DFT results

formula	symmetry	case	theory	remark	result
tetragonal MgHf2Ni2	P4/mbm, #127	(100) face, 14.4 Å film	rMS-RPBEl	doubtful: it includes the strain energy of another functional's geometry	surface energy γ 1.95 J m⁻²
orthorhombic TiPSe	Immm, #71	-	PET-OMAD-S (machine-learned potential)	-	formation enthalpy -1.01 eV atom⁻¹
CaNbO3	Pnma	(001) surface, 5.5 Å film	r2SCAN	-	surface energy γ 1.31 J m⁻²
LaY3Hf2Zr2O14	C2/m	-	PBEsol	-	computed E_gap 3.16 eV
tetragonal MoPtPdNi	P4mm, #99	neutral Mo vacancy (V_Mo), 32-atom cell	r2SCAN	-	average outward displacement of the defect's nearest neighbors -0.061 Å; maximum displacement of a host atom from its unrelaxed position 0.111 Å
Sc4HfCu5	P4/mmm	-	PET-OMAD-S (machine-learned potential)	-	formation enthalpy -0.24 eV atom⁻¹
Sc2TaNbPd12	I4/mmm	-	r2SCAN	-	D(E) averaged from about 0.4 eV below to about 0.4 eV above E_F 0.445 states/eV per atom; mixing energy relative to ScNbPd6 and ScTaPd6 in the P4/mmm structure -0.747 meV atom⁻¹
hexagonal Y4SnN2S	P-6m2, #187	Se-for-S substitution (Se_S), 1 in 4	r2SCAN	-	lattice constant a 3.589 Å; c lattice constant 13.98 Å; average bond length at the dopant site (6 nearest neighbors) 2.838 Å; volume change per atom 0.742 %
rhombohedral KAgF6	R-3m, #166	(11-20) face, 11.5 Å film	HSEsol	-	computed E_gap 3.44 eV
orthorhombic ZrTa2MoS8	Pmm2, #25	neutral Mo-on-Ta antisite (Mo_Ta) (site 1 of 2), 24-atom cell, from the pure elements	rVV10	-	formation energy E_f 0.93 eV
tetragonal Rb2TcCl2Br4	I4/mmm, #139	-	LDA	-	cell volume per atom 26.4 Å³ per atom
triclinic CuTa2O6 (copper(II) tantalate)	P-1, #2	(001) face, 5.9 Å film	HSE12s	not the ground state	net spin moment 0.11 Bohr magnetons per atom
monoclinic YAsO	Cm, #8	Cl-for-O substitution (Cl_O), 1 in 10	PBEsol	-	D(E) averaged from about 0.4 eV below to about 0.4 eV above E_F 0.162 states/eV per atom
hexagonal CaHg2	P6/mmm, #191	(11-20) face, 4.9 Å film	r2SCAN	-	surface energy γ 0.70 J m⁻²
tetragonal Fe4Pd4Ni	I4/mmm, #139	(110) face, 11.4 Å film	r2SCAN	-	vacuum work function 4.54 eV
tetragonal V4AgS8	I-4m2, #119	-	MACE-MPA-0 (machine-learned potential)	-	formation enthalpy -0.76 eV atom⁻¹